crystal, symmetry, case, functional, colour coordinate b*, C* value in CIELAB colour space, planar-surface α_s [%], visible light transmission (VLT) at 10 nm film thickness [%], width of the hyperbolic energy window [eV], variation of reflectance R with polarisation at 633 nm [points]
TbS, Pm-3m, "wavelength: 633, thickness: 10", GGA-PBEsol, -7, 9, 53, 70, 0.00, 0